We ran DFT-PBEsol on YMgPd2As2 (space group P63/mmc) and found that its coherence length without defects is 232 nm, its product of λ and the phonons' mean square energy is 78 meV², its spread of the superconducting gap over the Fermi surface is 108 %, its London penetration depth without defects is 60 nm and its logarithmic mean energy of the phonons that couple is 6.9 meV. We ran DFT-PBEsol on Ti2AuC (space group P63/mmc) and found that its coherence length without defects is 133 nm, its product of λ and the phonons' mean square energy is 468 meV², its spread of the superconducting gap over the Fermi surface is 43 %, its London penetration depth without defects is 71 nm and its logarithmic mean energy of the phonons that couple is 15.1 meV. When La2CCl (space group R-3m) is calculated with DFT-PBEsol, the coherence length without defects is 2034 nm, the product of λ and the phonons' mean square energy is 233 meV², the London penetration depth without defects is 64 nm and the logarithmic mean energy of the phonons that couple is 17.6 meV. We ran DFT-PBEsol on ZrCd (space group P4/nmm) and found that its coherence length without defects is 272 nm, its product of λ and the phonons' mean square energy is 137 meV², its spread of the superconducting gap over the Fermi surface is 92 %, its London penetration depth without defects is 52 nm and its logarithmic mean energy of the phonons that couple is 12.8 meV.